vdW-DF2 run on fcc Au finished: isotropic shear modulus = 5.23 GPa, isotropic Young's modulus = 15.4 GPa, isotropic Poisson's ratio = 0.471, elastic constant C11 = 92.5 GPa, elastic constant C12 = 84.6 GPa, elastic constant C13 = 84.6 GPa [observed: shear modulus 27 GPa (fcc), Young's modulus 77 GPa (298 K, commercial purity), Poisson's ratio 0.42 (fcc, as drawn), C11 192.9 GPa (fcc, single crystal, 298 K), C12 162.98 GPa (single crystal, 296.5 K)]
LDA run on molybdenum nitride Mo2N (I41/amd, tetragonal) finished: isotropic shear modulus = 117 GPa, isotropic Young's modulus = 314 GPa, isotropic Poisson's ratio = 0.344, elastic constant C11 = 628 GPa, elastic constant C12 = 172 GPa, elastic constant C13 = 250 GPa [observed: Mo2N (fcc, Fm-3m): Young's modulus 401 GPa (film, nanoindentation)]